Compound & Case & Method & Remark & Static electronic polarizability (α_xx + α_yy + α_zz)/3 [Å3] \\
\hline
gaseous MoMeF2 & name: difluoro(methyl)molybdenum & ωB97M-V without VV10//ωB97X-D3(BJ) & not checked against measurements & 7.93 \\
gaseous SeCl4 & name: selenium tetrachloride & ωB97M-V without VV10//ωB97X-D3(BJ) & not checked against measurements & 14.9 \\
gaseous AlCl2(NCO) & name: dichloro(isocyanato)aluminium & ωB97M-V without VV10//ωB97X-D3(BJ) & not checked against measurements & 10.5 \\
gaseous SnHF2 & name: difluorohydridotin & ωB97M-V without VV10//ωB97X-D3(BJ) & not checked against measurements & 5.84 \\
gaseous LaF3 & name: lanthanum trifluoride & ωB97M-V without VV10//ωB97X-D3(BJ) & not checked against measurements & 5.29 \\
gaseous Y(SiH3)Cl2 & name: dichloro(silyl)yttrium & ωB97M-V without VV10//ωB97X-D3(BJ) & not checked against measurements & 15.6 \\
gaseous Mo(NtBu)Me2 & name: (tert-butylimido)dimethylmolybdenum & ωB97M-V without VV10//ωB97X-D3(BJ) & not checked against measurements & 20.2 \\
gaseous InMe(AsH3) & name: (arsine)(methyl)indium & ωB97M-V without VV10//ωB97X-D3(BJ) & not checked against measurements & 15.5 \\
gaseous TiF3(NH2) & name: amidotrifluorotitanium & ωB97M-V without VV10//ωB97X-D3(BJ) & not checked against measurements & 6.47 \\
gaseous NiCl2(AsH3) & name: (arsine)dichloronickel & ωB97M-V without VV10//ωB97X-D3(BJ) & not checked against measurements & 13.3 \\
gaseous Se(OMe) & name: methoxoselenium & ωB97M-V without VV10//ωB97X-D3(BJ) & not checked against measurements & 6.96 \\
gaseous SO2Br & name: bromodioxosulfur & ωB97M-V without VV10//ωB97X-D3(BJ) & not checked against measurements & 7.89 \\